DFT results

crystal & system & functional & remark & result \\
\hline
saturated AlN(10-10) with one Al–NH2 bond per topmost Al and one N–H bond per topmost N & band of the antisymmetric N-H stretch of weakly hydrogen-bonded NH2 bonded to Al (3 modes per cell) at the reacting site before the step N-H* + Hf(NEtMe)4 → N-Hf(NEtMe)3* + HNEtMe, slab model with a cell area of 0.9 nm² & GGA-PBEsol & - & d_avg of the bonds involved in the stretching mode 1.024 Å \\
p(2×2) buckled-dimer reconstruction of clean Si(100) & band of the symmetric Si-C stretch of CH3 bonded to Si (one mode per cell) at the reacting site after the step SiMe3Cl → SiMe3* + Cl*, slab model with a cell area of 1.2 nm² & r2SCAN+rVV10 & the product may have lower forms & d_avg of the bonds involved in the stretching mode 1.872 Å; longitudinal Cartesian force constant between the bonded atoms 14.1 eV/Å²; share of the assigned vibration in the band 80 % \\
α-cristobalite SiO2(101) with a single-silanol density of 4.9 nm⁻² & band of the O-H stretch of OH bonded to Si (the higher in wavenumber of 2 such; 2 modes per cell) at the reacting site after the step Hf-O-H* + HfCl4 → Hf-O-HfCl3* + HCl (earlier: HfCl4 binds at O-H and loses Cl as HCl, then H2O replaces the grafted group's Cl with OH, releasing HCl (three times)), slab model with a cell area of 1.6 nm² & r2SCAN+rVV10 & the product may have lower forms & d_avg of the bonds involved in the stretching mode 0.963 Å; longitudinal Cartesian force constant between the bonded atoms 49.5 eV/Å² \\
amorphous HfO2 with 6.7 OH per nm² & band of the antisymmetric Hf-O stretch of OH bonded to two Hf (one mode per cell), 1.2 nm² cell & r2SCAN+rVV10 & one small patch, and a learned potential made the glass & d_avg of the bonds involved in the stretching mode 2.069 Å; longitudinal Cartesian force constant between the bonded atoms 8.1 eV/Å² \\
α-Al2O3(0001) (hydroxylated, bridging OH: 15.3 nm⁻²) & band of the Si-N stretch of N bonded to two C and Si (one mode per cell) at the reacting site after the step O-H* + SiMe2(NMe2)2 → O-SiMe2(NMe2)* + HNMe2, slab model with a cell area of 1.4 nm² & rev-vdW-DF2 & the product may have lower forms & d_avg of the bonds involved in the stretching mode 1.776 Å \\
clean (2 × 1) Ge(001) surface & band of the antisymmetric Si-H stretch of SiH2 bonded to Ge and Si (one mode per cell) at the reacting site after the step Si2H6(g) → Si2H5* + H* (at neighbouring atoms of two dimers in one row (bare Ge and bare Ge)), slab model with a cell area of 2.6 nm² & GGA-PBEsol & the product may have lower forms & d_avg of the bonds involved in the stretching mode 1.501 Å \\
amorphous InGaZnO4 surface carrying 6.9 × 10¹⁴ OH/cm² & band of the O-H stretch of weakly hydrogen-bonded OH bonded to Ga (one mode per cell), slab model with a cell area of 1.2 nm² & r2SCAN+rVV10 & one small patch, and a learned potential made the glass & d_avg of the bonds involved in the stretching mode 0.969 Å; longitudinal Cartesian force constant between the bonded atoms 47.0 eV/Å²; H···O hydrogen-bond length 2.22 Å \\
β-Si3N4(0001) (NH2: 6.0 nm⁻², NH: 6.0 nm⁻²) & band of the C-H stretch of CH3 bonded to N (the highest in wavenumber of 3 such; one mode per cell) at the reacting site after the step N-H* + HfCp(NMe2)3 → N-Hf(C5H5)(NMe2)2* + HNMe2, slab model with a cell area of 1.5 nm² & r2SCAN+rVV10 & the product may have lower forms & d_avg of the bonds involved in the stretching mode 1.087 Å; longitudinal Cartesian force constant between the bonded atoms 31.2 eV/Å² \\
H/diamond(111) (one H on each outermost C) & band of the C-H stretch of CH bonded to three C (4 modes per cell) at the reacting site after the step C-H* + MoO2Cl2 → C-MoO2Cl* + HCl, slab model with a cell area of 0.9 nm² & r2SCAN+rVV10 & the product may have lower forms & d_avg of the bonds involved in the stretching mode 1.098 Å; longitudinal Cartesian force constant between the bonded atoms 28.1 eV/Å² \\
clean Si0.75Ge0.25(001)-2×1 & band of the Si-H stretch of SiH2 bonded to two Si (2 modes per cell) at the reacting site after the step Si2H6(g) → Si2H5* + H* (at the two atoms of one dimer (bare Si and bare Si)), slab model with a cell area of 2.4 nm² & rev-vdW-DF2 & the product may have lower forms & d_avg of the bonds involved in the stretching mode 1.500 Å \\
bilayer-stepped 4H-SiC(000-1) surface covered with adsorbed hydrogen & band of the Si-H stretch of SiH bonded to three C (2 modes per cell) at the reacting site before the step H* + H* → H2(g) (at two neighbouring atoms of a step's edge (Si-H and Si-H); with very narrow terraces), slab model with a cell area of 2.6 nm² & r2SCAN+rVV10 & - & d_avg of the bonds involved in the stretching mode 1.496 Å; longitudinal Cartesian force constant between the bonded atoms 14.9 eV/Å² \\
Si0.5Ge0.5(100)-(2×1), with one H on each dimer atom & band of the Si-H stretch of SiH bonded to Ge and two Si (mixed with the Si-H stretch of SiH bonded to two Ge and Si; one mode per cell), 1.2 nm² cell & GGA-PBEsol & one random arrangement of the alloy & d_avg of the bonds involved in the stretching mode 1.507 Å \\